Simulation summary

SrAgAs (P63/mmc, #194) was studied in r²SCAN+rVV10, where its energy of formation equals -0.92 eV per atom.
Mo2SiO5 (P-1, #2) was studied in r2SCAN, where its density equals 5.89 g/cm³, its energy above competing phases equals 73 meV/atom and its cohesive energy equals 6.01 eV/atom.